Simulation summary

Formula & Case & Method & Remark & log10 of the backward rate constant (s⁻¹) at 250 °C \\
\hline
bare W(110) & reaction HfCl4 → HfCl3* + Cl* at a full inhibitor layer of ethanol (bound by EtOH → C2H5O* + ½ H2; 6.7 per nm²), 1.48 nm² cell, gas at 10 Pa & transition-state theory on optB88-vdW//r2SCAN+rVV10 & not checked against measurements; a product has no bond to the surface, and might desorb; from a constrained structure, not a true saddle; includes a rearrangement of the surface; the inhibitors move aside, over an unknown barrier; the top may be a constrained point on the way into the layer; with estimated vibrations & -6.7 \\